Computed values

GGA-PBE predicts that a neutral W-on-Mo antisite in WMoN2 (Imm2) (32-atom cell, from the pure elements) has a formation energy of 0.47 eV. r²SCAN gives a neutral vacancy on the Ge sublattice (site 3 of 4) in monoclinic Ge2Si5 (No. 8) (42-atom supercell, Ge-rich conditions) (remark: doubtful: it includes the strain energy of another functional's geometry) a formation energy of 3.97 eV. r²SCAN gives a neutral Zr-on-Ti antisite (site 2 of 3) in ZrTi3Si4 (Pm) (32-atom cell, from the pure elements) a formation energy of -0.09 eV. LDA predicts that a neutral Te-on-Bi antisite (site 2 of 2) in SnBi4Te7 (P-3m1) (36-atom cell, from the pure elements) has a formation energy of 1.14 eV. r²SCAN predicts that a neutral vacancy on the Zn sublattice in Zn2SiO4 phase II (28 atoms per supercell, pure elements as reference) (remark: doubtful: it includes the strain energy of another functional's geometry) has a formation energy of 7.15 eV. GGA-PBE gives a neutral vacancy on the Ge sublattice in monoclinic GeSi2 (No. 12) (36-atom supercell, Ge-rich conditions) a formation energy of 3.30 eV. GGA-PBE gives a neutral Si vacancy in NiSi2 (Fm-3m) (24-atom cell, Si-rich) a formation energy of 0.79 eV. GGA-PBE gives a neutral vacancy on the Ni sublattice (next to 3 Fe, 3 Ni and 6 Pt) in monoclinic NiPtFe (No. 8) (36 atoms per supercell, pure elements as reference) a formation energy of 1.43 eV. GGA-PBE gives a neutral O vacancy (next to 4 Ga) in ScGa3O6 (P-3m1) (30-atom cell, from the pure elements) a formation energy of 4.32 eV. GGA-PBEsol predicts that a neutral P vacancy (next to 4 Al) in InAlPSb (P-4m2) (32-atom cell, from the pure elements) has a formation energy of 3.22 eV. TPSS gives a neutral vacancy on the Hf sublattice in tetragonal ordered Hf0.5Zr0.5Se2 (No. 119) (30 atoms per supercell, pure elements as reference) (remark: doubtful: it includes the strain energy of another functional's geometry) a formation energy of 5.94 eV. MACE-MPA-0 (machine-learned potential) gives a neutral vacancy on the Sn sublattice (next to 3 Si and 1 Sn) in orthorhombic ordered Sn0.375Si0.625 (No. 38) (32-atom supercell, Si-rich conditions) a formation energy of 1.64 eV. rev-vdW-DF2 gives a neutral vacancy on the O sublattice in tetragonal GeO (No. 129) (32-atom supercell, Ge-rich conditions) (remark: doubtful: the cell's symmetry or starting geometry may have kept it from a lower structure) a formation energy of 1.72 eV. MACE-MPA-0 (machine-learned potential) predicts that a neutral V vacancy in Ca3VCAs2 (P-6m2) (28-atom cell, from the pure elements) has a formation energy of 0.38 eV. GGA-PBE gives a neutral vacancy on the Hf sublattice in scheelite HfGeO4 (24 atoms per supercell, pure elements as reference) a formation energy of 15.27 eV. r²SCAN+rVV10 gives neutral antisite Hf on the Ti sublattice (site 1 of 2) in monoclinic ordered Hf0.25Ti0.5Zr0.25S2 (No. 10) (24 atoms per supercell, pure elements as reference) (remark: doubtful: it includes the strain energy of another functional's geometry) a formation energy of -0.83 eV. PET-OMAD-S (machine-learned potential) predicts that a neutral vacancy on the Si sublattice (site 1 of 4) in trigonal ordered Si0.5Ge0.5 (No. 156) (32-atom supercell, Si-rich conditions) has a formation energy of 2.46 eV. LDA gives a neutral vacancy on the S sublattice (site 1 of 3) in monoclinic ordered MoS1.5Se0.5 (No. 6) (36 atoms per supercell, pure elements as reference) (remark: doubtful: it includes the strain energy of another functional's geometry) a formation energy of 3.74 eV. MACE-MPA-0 (machine-learned potential) predicts that a neutral O vacancy (site 3 of 4) in Ba2ZnO3 (C2/c) (24-atom cell, from the pure elements) has a formation energy of 4.30 eV. PET-OMat-S+D3(BJ) (machine-learned potential) predicts that a neutral vacancy on the Ta sublattice in cubic ordered KTa0.5Nb0.5O3 (No. 225) (40 atoms per supercell, pure elements as reference) has a formation energy of 17.57 eV. GGA-PBEsol predicts that neutral interstitial In in monoclinic ordered In0.875Al0.125N (No. 8) (32 atoms per supercell, pure elements as reference) has a formation energy of 6.13 eV. r²SCAN gives a neutral Ga interstitial in GaAs (I-4m2) (under -3% of biaxial strain in the (001) plane, 32-atom cell, As-rich) (remark: doubtful: it includes the strain energy of another functional's geometry) a formation energy of 4.61 eV. GGA-PBEsol gives a neutral vacancy on the As sublattice in monoclinic ordered AlAs0.25Sb0.75 (No. 8) (32 atoms per supercell, pure elements as reference) a formation energy of 3.59 eV. PET-MAD-S 1.6 (machine-learned potential) gives a neutral vacancy on the Ge sublattice (site 1 of 7) in trigonal ordered Ge0.875Si0.125 (No. 156) (32-atom supercell, Si-rich conditions) a formation energy of 2.79 eV. MACE-MPA-0 (machine-learned potential) gives neutral antisite In on the Al sublattice (site 2 of 3) in rhombohedral ordered In0.5Al1.5O3 (No. 146) (40 atoms per supercell, pure elements as reference) a formation energy of 4.34 eV. PET-MAD-S 1.6 (machine-learned potential) predicts that a neutral vacancy on the Sb sublattice (site 3 of 4) in triclinic ordered Sb2Se0.5Te2.5 (No. 1) (30 atoms per supercell, pure elements as reference) has a formation energy of 1.30 eV. GGA-PBE predicts that a neutral Te vacancy in TeO2 (P43212) (24-atom cell, Te-rich) has a formation energy of 5.24 eV. r²SCAN gives a neutral vacancy on the C sublattice (site 4 of 5) in rhombohedral ordered Sn0.2Si0.8C (No. 160) (30 atoms per supercell, pure elements as reference) a formation energy of 0.42 eV. GGA-PBEsol predicts that a neutral vacancy on the O sublattice (site 7 of 7) in triclinic FeCaP2O7 (No. 2) (44 atoms per supercell, pure elements as reference) has a formation energy of 4.54 eV. PBE+D3(BJ) predicts that a neutral vacancy on the Te sublattice (next to 3 In) in rhombohedral InSbSeTe2 (No. 160) (35 atoms per supercell, pure elements as reference) (remark: doubtful) has a formation energy of 1.50 eV. optB88-vdW gives a neutral Na vacancy in Na2H (P-3m1) (27-atom cell, H-rich) (remark: doubtful: it includes the strain energy of another functional's geometry) a formation energy of 0.01 eV. GGA-PBEsol gives a neutral vacancy on the Te sublattice in rhombohedral ordered MnTe0.5Se0.5 (No. 166) (28 atoms per supercell, pure elements as reference) a formation energy of 2.28 eV.